First-principles data

## the reaction ZrCl4* + AlI2* → AlClI2* + ZrCl3* on Al-terminated D023-ZrAl3(110)
harmonic transition-state theory on r²SCAN+rVV10//rev-vdW-DF2 results
remark: the same calculation in rev-vdW-DF2 missed its lab check on barriers; close to its periodic image, so may depend on the cell's size
log10(k<sub>f</sub>/s⁻¹) at 200 °C, per site at unit coverages: 0.4
log10(k<sub>f</sub>/s⁻¹) at 300 °C, per site at unit coverages: 2.7
log10(k<sub>f</sub>/s⁻¹) at 400 °C, per site at unit coverages: 4.3
log10 of the reverse rate coefficient in s⁻¹ per surface site at 300 °C, for unit coverages of the reacting species: 7.5

## the reaction Al(CH3CH(CH2)CH3)2(Me-amd)* → Al(CH3CH(CH2)CH3)2* + Me-amd* on Al-terminated Ni2Al3(10-11), Me-amd: N,N'-dimethylacetamidinate
harmonic transition-state theory on optB88-vdW//rev-vdW-DF2 results
remark: the same calculation in rev-vdW-DF2 missed its lab check on barriers
log10 of the rate constant of the forward reaction in s⁻¹ at 200 °C: 9.7
log10 of the rate constant of the forward reaction in s⁻¹ at 300 °C: 10.5
log10 of the rate constant of the forward reaction in s⁻¹ at 400 °C: 11.1
log10 of the reverse rate coefficient in s⁻¹ per surface site at 300 °C, for unit coverages of the reacting species: 6.4
base-10 logarithm of the reactive sticking coefficient at 300 °C: 0.0

## elementary step N<sub>2</sub>O* ⟶ N<sub>2</sub>* + O* on a Ru(0001) surface precovered with hexafluoroacetylacetonate at 1.3 nm⁻², 1.59 nm² cell, hfac: hexafluoroacetylacetonate
harmonic transition-state theory on RPBE//rev-vdW-DF2 results
log10 of the rate constant of the forward reaction in s⁻¹ at 200 °C: 10.3
log10 of the rate constant of the forward reaction in s⁻¹ at 300 °C: 10.7
log10 of the rate constant of the forward reaction in s⁻¹ at 400 °C: 11.0
log10 of the reverse rate coefficient in s⁻¹ per surface site at 300 °C, for unit coverages of the reacting species: -17.1
log10(reaction probability per collision from the gas) at 300 °C, site blocking by the layer ignored: -5.0

## the reaction Rh(CH2CHCHCH2)(Cp)* → Rh(cyclo[CCHCHCHCH])(CH2CHCHCH2)* + H* on Rh(211) precovered with 7.3 CO per nm², 1.78 nm² cell
harmonic transition-state theory on rev-vdW-DF2 results
remark: this method missed its lab check on clean surfaces' barriers; may be too fast, as any rise to the separated fragments isn't counted
log10 of the rate constant of the forward reaction in s⁻¹ at 200 °C: 1.5
log10 of the rate constant of the forward reaction in s⁻¹ at 300 °C: 3.5
log10 of the rate constant of the forward reaction in s⁻¹ at 400 °C: 4.9
log10(reaction probability per collision from the gas) at 300 °C, site blocking by the layer ignored: 0.0

## (CH₃)₂NNH₂(ads) → CH₃N(CH₂)NH₂(ads) + H(ads) on Ir(111) at a CH₂CHCH₂ precoverage of 2.9 nm⁻², slab area 1.03 × 10⁻¹⁴ cm² per cell
harmonic transition-state theory on r²SCAN+rVV10//rev-vdW-DF2 results
remark: the same calculation in rev-vdW-DF2 missed its lab check on clean surfaces' barriers; the layer rearranges into a higher form than its reference, and a lower one may exist; may be too fast, as any rise to the separated fragments isn't counted
log10 of the rate constant of the forward reaction in s⁻¹ at 200 °C: 8.2
log10 of the rate constant of the forward reaction in s⁻¹ at 300 °C: 9.1
log10 of the rate constant of the forward reaction in s⁻¹ at 400 °C: 9.8

## surface reaction SiHCl<sub>3</sub>(ads) → SiCl<sub>3</sub>(ads) + H(ads) on Ni/Si-terminated NiSi(111) initially covered with CH<sub>2</sub>CHCH<sub>2</sub> at 1.7 per nm², 1.16 nm² cell
harmonic transition-state theory on optB88-vdW//rev-vdW-DF2 results
remark: the same calculation in rev-vdW-DF2 missed its lab check on clean surfaces' barriers; may be too fast, as any rise to the separated fragments isn't counted
log10 of the rate constant of the forward reaction in s⁻¹ at 200 °C: 9.3
log10 of the rate constant of the forward reaction in s⁻¹ at 300 °C: 9.8
log10 of the rate constant of the forward reaction in s⁻¹ at 400 °C: 10.1

## the reaction H2O* + Cl* → HCl* + OH* on Si-terminated HfSi(210) (axes b < c < a)
harmonic transition-state theory on optB88-vdW//rev-vdW-DF2 results
remark: the same calculation in rev-vdW-DF2 missed its lab check on barriers; freeing the products takes more than this barrier; no saddle was found on the path; a reactant or product has no intact minimum
log10(k<sub>f</sub>/s⁻¹) at 200 °C, per site at unit coverages: 3.1
log10(k<sub>f</sub>/s⁻¹) at 300 °C, per site at unit coverages: 5.1
log10(k<sub>f</sub>/s⁻¹) at 400 °C, per site at unit coverages: 6.5

## SiH<sub>3</sub>Cl* ⟶ SiH<sub>3</sub>* + Cl* on a 3.4 nm⁻² EtCp-precovered, Si-terminated CoSi<sub>2</sub>(111) surface, 1.49 nm² cell
harmonic transition-state theory on r²SCAN+rVV10//rev-vdW-DF2 results
remark: the same calculation in rev-vdW-DF2 missed its lab check on clean surfaces' barriers; the layer has a lower arrangement that the search missed; no saddle, and the path may rise further
log10 of the rate constant of the forward reaction in s⁻¹ at 200 °C: -10.2
log10 of the rate constant of the forward reaction in s⁻¹ at 300 °C: -6.2
log10 of the rate constant of the forward reaction in s⁻¹ at 400 °C: -3.4
log10(reaction probability per collision from the gas) at 300 °C, site blocking by the layer ignored: -19.0

## *CH<sub>3</sub>CH(CH<sub>3</sub>)OH → *CH<sub>3</sub>CH(CH<sub>2</sub>)OH + *H on Mo(110) predosed with fluorine to 10.7 atoms nm⁻², 1.12 nm² cell
harmonic transition-state theory on optB88-vdW//rev-vdW-DF2 results
remark: the same calculation in rev-vdW-DF2 missed its lab check on clean surfaces' barriers; the layer has a lower arrangement that the search missed; the layer rearranges into a higher form than its reference, and a lower one may exist; may be too fast, as any rise to the separated fragments isn't counted
log10 of the rate constant of the forward reaction in s⁻¹ at 200 °C: -0.7
log10 of the rate constant of the forward reaction in s⁻¹ at 300 °C: 1.6
log10 of the rate constant of the forward reaction in s⁻¹ at 400 °C: 3.2

## elementary step RuCl₂(CO)₃(ads) → RuCl(CO)₃(ads) + Cl(ads) on CsCl-structured RuSi(110) terminated by both Ru and Si, at N(CH₃)₂ precoverage of 3.1 nm⁻², slab area 0.97 × 10⁻¹⁴ cm² per cell
harmonic transition-state theory on r²SCAN+rVV10//rev-vdW-DF2 results
remark: the same calculation in rev-vdW-DF2 missed its lab check on clean surfaces' barriers; the surface itself rearranges; the barrier may be too high, as the path starts above the reactants' lowest state; may be too fast, as any rise to the separated fragments isn't counted
log10 of the rate constant of the forward reaction in s⁻¹ at 200 °C: -1.5
log10 of the rate constant of the forward reaction in s⁻¹ at 300 °C: 0.9
log10 of the rate constant of the forward reaction in s⁻¹ at 400 °C: 2.6

## reaction Hf(N(CH3)2)3Cp(NH)* → Hf(N(CH3)2)3(Cp)* + NH* on Hf/N-terminated HfN(100)
harmonic transition-state theory on RPBE//rev-vdW-DF2 results
remark: a much lower path may exist
log10 of the rate constant of the forward reaction in s⁻¹ at 200 °C: -14.6
log10 of the rate constant of the forward reaction in s⁻¹ at 300 °C: -9.7
log10 of the rate constant of the forward reaction in s⁻¹ at 400 °C: -6.3
log10 of the reverse rate coefficient in s⁻¹ per surface site at 300 °C, for unit coverages of the reacting species: 5.2

## formation of Ni(CH<sub>2</sub>CHCH<sub>2</sub>)* and CH<sub>2</sub>CHCH<sub>2</sub>* from Ni(CH<sub>2</sub>CHCH<sub>2</sub>)<sub>2</sub>* on the Al/Ni-terminated (110) facet of NiAl already carrying 22.4 Ni adatoms per nm², 0.94 nm² cell
harmonic transition-state theory on rev-vdW-DF2 results
remark: this method missed its lab check on clean surfaces' barriers; the surface itself rearranges; the layer rearranges into a higher form than its reference, and a lower one may exist; an adsorbed state may be short-lived; the barrier may be too high, as the path starts above the reactants' lowest state; the saddle has no imaginary mode on a rigid slab; the saddle is mainly another motion than the bond's breaking; may be too fast, as any rise to the separated fragments isn't counted
log10 of the rate constant of the forward reaction in s⁻¹ at 200 °C: 7.8
log10 of the rate constant of the forward reaction in s⁻¹ at 300 °C: 8.6
log10 of the rate constant of the forward reaction in s⁻¹ at 400 °C: 9.2

## reaction SiH<sub>3</sub>CH<sub>3</sub>* → SiH<sub>2</sub>CH<sub>3</sub>* + H* on Si-terminated TaSi<sub>2</sub>(10-12) precovered with 7.9 CH<sub>3</sub>O per nm², 1.53 nm² cell
harmonic transition-state theory on RPBE//rev-vdW-DF2 results
remark: the surface itself rearranges; the layer rearranges into a lower form than its reference; an adsorbed state may be short-lived; it may split as it lands; the layer has a lower arrangement that the search missed; counts from the reactant's rearranged layer; the top may be too high, as its layer is in a higher form than the reactant's; the search may have missed a lower arrangement of the layer; may include a further rebuilding of the surface; the barrier may be far too high, as the top wasn't joined to the reactant; no saddle, as the path falls straight to the products; the reactant is unbound in this method, so this means little
log10 of the rate constant of the forward reaction in s⁻¹ at 200 °C: -6.0
log10 of the rate constant of the forward reaction in s⁻¹ at 300 °C: -3.3
log10 of the rate constant of the forward reaction in s⁻¹ at 400 °C: -1.3

## reaction Ta(N(CH3)2)4(NH)* + H* → Ta(N(CH3)2)3(NH)* + HN(CH3)2* on N-terminated ε-TaN(10-11)
harmonic transition-state theory on optB88-vdW//rev-vdW-DF2 results
remark: the same calculation in rev-vdW-DF2 missed its lab check on barriers
log10(k<sub>f</sub>/s⁻¹) at 200 °C, per site at unit coverages: -11.2
log10(k<sub>f</sub>/s⁻¹) at 300 °C, per site at unit coverages: -7.0
log10(k<sub>f</sub>/s⁻¹) at 400 °C, per site at unit coverages: -4.0
log10 of the reverse rate coefficient in s⁻¹ per surface site at 300 °C, for unit coverages of the reacting species: -17.3

## the reaction Ti(CH3)Cl3* → Ti(CH3)Cl2* + Cl* on Al-terminated Al3Ti(110) precovered with 17.1 H per nm², 1.4 nm² cell
harmonic transition-state theory on optB88-vdW//rev-vdW-DF2 results
remark: the same calculation in rev-vdW-DF2 missed its lab check on clean surfaces' barriers; the search may have missed a lower arrangement of the layer; may be too fast, as any rise to the separated fragments isn't counted
log10 of the rate constant of the forward reaction in s⁻¹ at 200 °C: 11.1
log10 of the rate constant of the forward reaction in s⁻¹ at 300 °C: 11.3
log10 of the rate constant of the forward reaction in s⁻¹ at 400 °C: 11.5

## reaction Ni(CH2CHCH2)(Cp)* → Ni(CH2CHCH2)* + (Cp)* on Ni-terminated δ-Ni2Si(100) (axes b < a < c) precovered with 13.4 Si per nm², 1.05 nm² cell
harmonic transition-state theory on r²SCAN+rVV10//rev-vdW-DF2 results
remark: the same calculation in rev-vdW-DF2 missed its lab check on clean surfaces' barriers; the surface itself rearranges; DFT didn't follow the whole path; may be too fast, as any rise to the separated fragments isn't counted
log10 of the rate constant of the forward reaction in s⁻¹ at 200 °C: 7.5
log10 of the rate constant of the forward reaction in s⁻¹ at 300 °C: 8.4
log10 of the rate constant of the forward reaction in s⁻¹ at 400 °C: 9.1

## reaction IrCl(CO)3* + Si* → Ir(CO)3* + SiCl* on Si-terminated IrSi(011) (axes b < a < c) precovered with 7.6 Si per nm², 1.57 nm² cell
harmonic transition-state theory on RPBE//rev-vdW-DF2 results
remark: an adsorbed state may be short-lived; it may split as it lands; the path may rise further; only an estimate, as no saddle converged; may be too fast, as any rise to the separated fragments isn't counted
log10(k<sub>f</sub>/s⁻¹) at 200 °C, per site at unit coverages: 5.1
log10(k<sub>f</sub>/s⁻¹) at 300 °C, per site at unit coverages: 6.4
log10(k<sub>f</sub>/s⁻¹) at 400 °C, per site at unit coverages: 7.4

## elementary step SiBr<sub>3</sub>Cl* → SiBr<sub>3</sub>* + Cl* on Si-terminated MoSi<sub>2</sub>(10-11) (hexagonal phase)
harmonic transition-state theory on r²SCAN+rVV10//rev-vdW-DF2 results
remark: the same calculation in rev-vdW-DF2 missed its lab check on barriers; the surface itself rearranges
log10 of the rate constant of the forward reaction in s⁻¹ at 200 °C: 2.5
log10 of the rate constant of the forward reaction in s⁻¹ at 300 °C: 4.3
log10 of the rate constant of the forward reaction in s⁻¹ at 400 °C: 5.6
log10 of the reverse rate coefficient in s⁻¹ per surface site at 300 °C, for unit coverages of the reacting species: -4.9
base-10 logarithm of the reactive sticking coefficient at 300 °C: -8.4

## surface reaction Al(CH<sub>3</sub>)<sub>3</sub>Cl_ads → Al(CH<sub>3</sub>)<sub>3</sub>_ads + Cl_ads on single-crystal Ni(111)
harmonic transition-state theory on rev-vdW-DF2 results
remark: this method missed its lab check on barriers; a bond is so stretched that an adsorbate may be little more than its pieces; further bonds break past the saddle
log10 of the rate constant of the forward reaction in s⁻¹ at 200 °C: 11.2
log10 of the rate constant of the forward reaction in s⁻¹ at 300 °C: 11.4
log10 of the rate constant of the forward reaction in s⁻¹ at 400 °C: 11.6

## step Mo(N(CH<sub>3</sub>)<sub>2</sub>)3(NH<sub>3</sub>)* -> Mo(N(CH<sub>3</sub>)<sub>2</sub>)3(NH<sub>2</sub>)* + H* on the Mo/N-terminated β-Mo<sub>2</sub>N(001) slab
harmonic transition-state theory on RPBE//rev-vdW-DF2 results
remark: the barrier may be too low, as DFT didn't follow the whole path
log10 of the rate constant of the forward reaction in s⁻¹ at 200 °C: 0.0
log10 of the rate constant of the forward reaction in s⁻¹ at 300 °C: 2.1
log10 of the rate constant of the forward reaction in s⁻¹ at 400 °C: 3.5
log10 of the reverse rate coefficient in s⁻¹ per surface site at 300 °C, for unit coverages of the reacting species: -8.0

## Ni(CH<sub>2</sub>CHCH<sub>2</sub>)<sub>2</sub>(ads) → Ni(CH<sub>2</sub>CHCH<sub>2</sub>)(ads) + CH<sub>2</sub>CHCH<sub>2</sub>(ads) on NiSi<sub>2</sub>(111) (Si termination, Ni precoverage 15.6 nm⁻²), 1.15 nm² cell
harmonic transition-state theory on optB88-vdW//rev-vdW-DF2 results
remark: the same calculation in rev-vdW-DF2 missed its lab check on clean surfaces' barriers; an adsorbed state may be short-lived; an earlier saddle may be higher
log10 of the rate constant of the forward reaction in s⁻¹ at 200 °C: 13.0
log10 of the rate constant of the forward reaction in s⁻¹ at 300 °C: 13.1
log10 of the rate constant of the forward reaction in s⁻¹ at 400 °C: 13.1

## AlH(CH<sub>3</sub>)Cl* → Al(CH<sub>3</sub>)Cl* + H* step on the (001) face of Al/Cu-terminated η2-CuAl, indexed with b < c < a
harmonic transition-state theory on optB88-vdW//rev-vdW-DF2 results
remark: the same calculation in rev-vdW-DF2 missed its lab check on barriers
log10 of the rate constant of the forward reaction in s⁻¹ at 200 °C: 5.5
log10 of the rate constant of the forward reaction in s⁻¹ at 300 °C: 6.9
log10 of the rate constant of the forward reaction in s⁻¹ at 400 °C: 7.9
log10 of the reverse rate coefficient in s⁻¹ per surface site at 300 °C, for unit coverages of the reacting species: 8.3
base-10 logarithm of the reactive sticking coefficient at 300 °C: 0.0

## the reaction SiF3N(CH3)2* → N(CH3)2* + SiF3* on Si-terminated ZrSi2(021) (axes c < a < b)
harmonic transition-state theory on RPBE//rev-vdW-DF2 results
remark: DFT didn't follow the whole path; the reactant is unbound in this method, so this means little
log10 of the rate constant of the forward reaction in s⁻¹ at 200 °C: 0.0
log10 of the rate constant of the forward reaction in s⁻¹ at 300 °C: 1.9
log10 of the rate constant of the forward reaction in s⁻¹ at 400 °C: 3.3

## Langmuir–Hinshelwood step MoI<sub>4</sub>* + Si* → MoI<sub>3</sub>* + SiI* on Si-precovered (17.7 Si per nm²), Si-terminated Mo<sub>3</sub>Si(110), 1.35 nm² cell
harmonic transition-state theory on rev-vdW-DF2 results
remark: this method missed its lab check on clean surfaces' barriers; the surface itself rearranges; the search may have missed a lower arrangement of the layer; the path may rise further; only an estimate, as no saddle converged
log10(k<sub>f</sub>/s⁻¹) at 200 °C, per site at unit coverages: 6.0
log10(k<sub>f</sub>/s⁻¹) at 300 °C, per site at unit coverages: 7.1
log10(k<sub>f</sub>/s⁻¹) at 400 °C, per site at unit coverages: 8.0
log10 of the reverse rate coefficient in s⁻¹ per surface site at 300 °C, for unit coverages of the reacting species: -3.3